When diamond (C) ((001)-plane biaxial strain: -1.6%) is calculated with PBE0, the calculated E<sub>gap</sub> is 5.88 eV. Measurements on unstrained C (diamond, Fd-3m) find a band gap of 5.5 eV (bulk). We ran BLYP on MoAg<sub>2</sub> (space group Immm) (using the MoPt<sub>2</sub> cell parameters) and found that its calculated E<sub>gap</sub> is 0.00 eV. When B1 CaS (+1.6% equibiaxial strain in (111), other strain components zero) is calculated with HSE, the calculated E<sub>gap</sub> is 3.39 eV. In experiments on unstrained CaS (Fm-3m), the band gap is 4.4 eV (indirect). We ran HSE06@PBE on ordered Cs<sub>0.75</sub>Rb<sub>0.25</sub>F (space group Pm-3m) and found that its calculated E<sub>gap</sub> is 7.35 eV. We ran r²SCAN+rVV10 on L21 AuAgZn<sub>2</sub> and found that its calculated E<sub>gap</sub> is 0.00 eV. We ran GGA-PBE on WNb<sub>2</sub>CN<sub>2</sub> (space group P-6m2) and found that its calculated E<sub>gap</sub> is 0.00 eV. We ran HSE06@PBE on MgSiO<sub>3</sub> (space group R-3c) and found that its calculated E<sub>gap</sub> is 5.58 eV. When MgSiO3 (enstatite, Pbca) is measured, the band gap is 8.8 eV (300 K, normal-incidence specular reflectance). We ran LDA on TiCoCu<sub>2</sub> (space group P4mm) and found that its calculated E<sub>gap</sub> is 0.00 eV.